Calculated properties

Task: estimate the r²SCAN result for Cu9Co2Sb in P-3m1 (remark: not the ground state).
Answer: degree of spin polarisation around EF -15.73 % and max. atomic spin moment ms 1.954 μB

Task: estimate the HSE result for a tetragonal MoFe2Pt3(110) slab in P4/mmm, No. 123 (3.8 Å film).
Answer: degree of spin polarisation around EF -31.66 % and max. atomic spin moment ms 3.596 μB

Task: estimate the GGA-PBEsol result for an orthorhombic Fe2Co(001) slab in Fmmm, No. 69 (11.9 Å film).
Answer: degree of spin polarisation around EF -48.05 % and max. atomic spin moment ms 2.631 μB

Task: estimate the HSE result for a tetragonal GdPt2Ge2(100) slab in P4/nmm, No. 129 (6.4 Å film) (remark: doubtful).
Answer: degree of spin polarisation around EF 9.54 %

Q: What does HSE12 give for Zn substituting for Al (site 2 of 2) in TaCo4Al3 in I4/mmm (1 in 12) (remark: doubtful)?
A: The degree of spin polarisation around EF is -31.90 % and the net spin magnetic moment per cell is 12.99 μB.

Q: What does GGA-PBEsol give for UFe6Ge6 in P6/mmm (remark: doubtful)?
A: The degree of spin polarisation around EF is -9.74 %.

Task: estimate the r2SCAN+rVV10 result for a neutral Co vacancy in Sr2CoAuN in P4/mmm (30-atom cell) (remark: doubtful).
Answer: degree of spin polarisation around EF -4.66 %, net spin magnetic moment per cell 1.526 μB and max. atomic spin moment ms 1.353 μB

Task: estimate the vdW-DF2 result for rock-salt nickel oxide (remark: not the ground state; doubtful).
Answer: degree of spin polarisation around EF -1.58 %

Q: What does GGA-PBEsol give for a cadmium-on-aluminum substitution (site 2 of 2) in tetragonal VFe4Al3 in P4/mmm, No. 123 (1 in 12) (remark: doubtful: the average over energy may be far from the value at the Fermi level itself, and can even change the other way)?
A: The degree of spin polarisation around EF is -39.31 %.

Task: estimate the HSE result for trigonal CoAl5 in P-3m1, No. 164 (remark: doubtful: the cells may be in different spin or electronic states, so their differences needn't come from the stated change).
Answer: degree of spin polarisation around EF -12.44 % and max. atomic spin moment ms 1.406 μB

Task: estimate the r²SCAN result for a neutral oxygen interstitial defect in hexagonal LaFe3Ge2 in P6_3/mmc, No. 194 (36-atom cell).
Answer: degree of spin polarisation around EF -24.87 % and max. atomic spin moment ms 2.840 μB

Task: estimate the GGA-PBEsol result for a vanadium-on-niobium substitution (6-fold site) in orthorhombic CaNb3O6 in Immm, No. 71 (1 in 12).
Answer: degree of spin polarisation around EF 17.16 %, net spin magnetic moment per cell 2.246 μB and max. atomic spin moment ms 1.536 μB

Q: What does HISS give for a tetragonal Ta3Nb4Mn(110) slab in P4/mmm, No. 123 (6.8 Å film)?
A: The degree of spin polarisation around EF is -5.06 % and the max. atomic spin moment ms is 4.164 μB.

Q: What does HSE give for a tetragonal Ru2CoAl3(101) slab in P4/mmm, No. 123 (8.4 Å film)?
A: The degree of spin polarisation around EF is 11.28 % and the max. atomic spin moment ms is 1.656 μB.

Q: What does r²SCAN give for an orthorhombic HfCo6Zn5(010) slab in Cmmm, No. 65 (6.1 Å film)?
A: The degree of spin polarisation around EF is -29.14 % and the max. atomic spin moment ms is 1.542 μB.

Task: estimate the HISS result for a neutral Si vacancy in CaRuFeSi2 in I-4m2 (25-atom cell).
Answer: degree of spin polarisation around EF 4.72 %, net spin magnetic moment per cell 10.12 μB and max. atomic spin moment ms 3.029 μB

Task: estimate the r²SCAN result for a trigonal Eu2O2S(11-20) slab in P-3m1, No. 164 (3.8 Å film).
Answer: degree of spin polarisation around EF 100 % and max. atomic spin moment ms 6.013 μB

Q: What does HSE give for tetragonal Sc5IrIn4 in P4/mmm, No. 123?
A: The degree of spin polarisation around EF is 6.39 % and the max. atomic spin moment ms is 0.452 μB.

Q: What does GGA-PBEsol give for a rhombohedral Ni2Cu4Al(11-20) slab in R3m, No. 160 (3.8 Å film) (remark: doubtful)?
A: The degree of spin polarisation around EF is -35.92 %.

Q: What does GGA-PBEsol give for a thin (101)-oriented layer of CrAl4 (about 12 Å thick ({215} on the underlying tetragonal axes), with Ga for the outermost Al) (remark: doubtful)?
A: The degree of spin polarisation around EF is -9.06 %.

Q: What does rVV10 give for a 2D sheet of monoclinic NbCo2Te3 in P2_1/m, No. 11 (2 layers) (remark: doubtful: differences from other cells or methods may come from unequal k-meshes, smearings or other settings)?
A: The degree of spin polarisation around EF is -41.56 %.

Task: estimate the DFT-LDA result for hexagonal CrSnO2 in P6_3/mmc, No. 194.
Answer: degree of spin polarisation around EF 48.95 % and max. atomic spin moment ms 2.820 μB

Q: What does HSEsol give for the (111) surface of RhNi3 in Pm-3m (8.2 Å film)?
A: The degree of spin polarisation around EF is -34.18 % and the max. atomic spin moment ms is 1.180 μB.

Task: estimate the HISS result for a lutetium-on-yttrium substitution in hexagonal YPt2Ni3 in P6/mmm, No. 191 (1 in 6) (remark: doubtful).
Answer: degree of spin polarisation around EF -29.44 %, net spin magnetic moment per cell 9.582 μB and max. atomic spin moment ms 0.684 μB